First-principles data

Formula & Space group & Functional & Spectral reflectance R(λ) at 450 nm [%] & Spectral reflectance R(λ) at 550 nm [%] & Spectral reflectance R(λ) at 633 nm [%] & Spectral reflectance R(λ) at 650 nm [%] \\
\hline
Ti$_2$WFe & P4/mmm, #123 & r2SCAN & 51 & 51 & 54 & 55 \\
YNi$_5$Ge$_2$ & Immm, #71 & r2SCAN & 51 & 56 & 61 & 63 \\
CuSe2 & C2/m & r2SCAN & 33 & 33 & 34 & 34 \\
Mg$_6$Ir$_3$Zn & C2/m, #12 & r2SCAN & 47 & 49 & 51 & 51 \\